First-principles data

When copper(I) sulfide (space group Pn3̄m) is calculated with HSEsol, the calculated bandgap is 2.62 eV. In experiments on Cu2S (P21/c), the band gap is 1.2 eV (indirect).